Simulation summary

Experimentally, TiB (Pnma) has a density of 4.5 g/cm³ and a cohesive energy of 279 kcal/mol (298 K). TiB (Cmcm) was studied in r2SCAN, where its density equals 4.60 g/cm³, its cohesive energy equals 6.33 eV/atom and its states at Fermi level equals 0.464 per eV per atom.
TlNbF$_{6}$ (R$\bar{3}$, no. 148) was studied in r2SCAN+rVV10, where its density equals 4.99 g/cm³, its energy above competing phases equals 41 meV/atom and its cohesive energy equals 4.88 eV/atom.
Within r2SCAN, ZnBeO$_{2}$ (I$\bar{4}$2d, no. 122) is found to have a density of 4.93 g/cm³, an energy above competing phases of 43 meV/atom and a cohesive energy of 5.00 eV/atom.
BiHg4S2Cl5 (P21) was studied in r2SCAN+rVV10, where its density equals 6.18 g/cm³, its energy above competing phases equals -7 meV/atom and its cohesive energy equals 2.27 eV/atom.
Ti$_{6}$In$_{2}$O (C2/m, no. 12) was studied in r2SCAN, where its density equals 6.03 g/cm³, its energy above competing phases equals -27 meV/atom, its cohesive energy equals 4.81 eV/atom and its states at Fermi level equals 0.47 per eV per atom.
Measurements on Cu2O (Pn-3m) find a cohesive energy of 3.77 eV per atom (heats of formation). Measurements on Cu2O (phase not stated) find a density of 6 g/cm³ (cubic crystals). Within r2SCAN, copper(I) oxide (Fm$\bar{3}$m, no. 225) is found to have a density of 7.20 g/cm³, a cohesive energy of 3.48 eV/atom and a states at Fermi level of 1.064 per eV per atom.
Within r2SCAN, Sc2RuAl3 (P63/mmc) is found to have a density of 4.38 g/cm³, an energy above competing phases of -57 meV/atom, a cohesive energy of 4.89 eV/atom and a states at Fermi level of 0.64 per eV per atom.
Within r2SCAN+rVV10, CoZn$_{15}$Sn$_{16}$Sb$_{16}$As$_{16}$ (P1, no. 1) is found to have a density of 5.68 g/cm³, an energy above competing phases of 30 meV/atom, a cohesive energy of 2.94 eV/atom and a states at Fermi level of 0.00 per eV per atom.
Within r2SCAN+rVV10, AgIn$_{3}$As$_{2}$Se$_{2}$ (Fmm2, no. 42) is found to have a density of 5.65 g/cm³, an energy above competing phases of 33 meV/atom and a cohesive energy of 3.23 eV/atom.
Ca$_{24}$Co$_{5}$TiO$_{36}$ (P$\bar{3}$, no. 147) was studied in r2SCAN+U, where its density equals 3.89 g/cm³ and its energy above competing phases equals 29 meV/atom.
Within r2SCAN, NiCuAl (Cmcm, no. 63) is found to have a density of 7.07 g/cm³, an energy above competing phases of 37 meV/atom, a cohesive energy of 4.46 eV/atom and a states at Fermi level of 0.26 per eV per atom.
Within r2SCAN, Ba3TlN (C2/m) is found to have a density of 5.77 g/cm³, an energy above competing phases of -29 meV/atom, a cohesive energy of 3.19 eV/atom and a states at Fermi level of 0.42 per eV per atom.